Computed values

Calculations on Ca(OH)2·H2O (space group Pmm2) with r2SCAN+D3 yield a volume of 8 Å³ per atom. Calculations on AcCl6La (space group P-3, #147) with r2SCAN+rVV10 yield a volume of 27 Å³ per atom.